Formula, Symmetry, Case, Theory, Result
cesium thallium chloride Cs2Tl3Cl5, #12, "(100) face, 6.7 Å thin film", r2SCAN meta-GGA, surface energy γ 0.21 J/m^2
Zr4SnSe5Te5, #156, "Bi atom occupying a Te lattice site (Bi_Te) (site 5 of 5), substituted fraction x = 1/15", HSE06+D3(BJ), DOS near EF (about ±0.4 eV) 0.205 states/eV per atom